Computed values

Cu (Fm-3m), Ta-P pair (Ta on Cu's site and P on Cu's site), 108-site supercell by r²SCAN → Ta–P distance in the lowest-energy configuration found 2.52 angstrom